Task: estimate the r²SCAN+D3(BJ) result for As$_{2}$AlB$_{3}$N$_{6}$ [P3m1, #156] (at 2 GPa).
Answer: electronic DOS in a window of about ±0.4 eV centered on the Fermi energy 0.176 states/eV per atom

Task: estimate the LDA result for Ta$_{4}$NbCr$_{3}$C$_{4}$ [Pm, #6].
Answer: electronic DOS in a window of about ±0.4 eV centered on the Fermi energy 0.569 states/eV per atom